With PBE0-D3(BJ)//ωB97X-D3(BJ), we obtain for the gas-phase reaction Hf(MeCp)2(CH3)2 + SiH3NHSiH3 → Hf(N(SiH3)2)(MeCp)2(CH3) + CH4 (second reactant: a molecular model of an imide bridge; surface modeled: silicon nitride) (remark: not checked against measurements) a ΔHr(T = 298 K) of -129.6 kJ mol⁻¹.
Calculations on the gas-phase reaction WOCl4 → WCl4 + O with ωB97M-V//PBE0-D3(BJ) (remark: not checked against measurements; unsure, as CCSD(T) disagrees) yield a ΔHr(T = 298 K) of 558.9 kJ mol⁻¹.
With PW6B95-D3(BJ)//ωB97X-D3(BJ), we obtain for the formation of Ta((CH3)3CNH)(N(CH3)2)3(OH) from Ta((CH3)3CN)(N(CH3)2)3 and H2O in the gas phase (remark: not checked against measurements) a ΔHr(T = 298 K) of -86.7 kJ mol⁻¹.
With PBE0-D3(BJ), we obtain for the gas-phase reaction InH2(tBu) → InH3 + Me2C=CH2 (remark: not checked against measurements) a 298 K reaction enthalpy of 76.6 kJ mol⁻¹ and a reaction entropy at 298 K and 1 bar of 135 J/(mol K).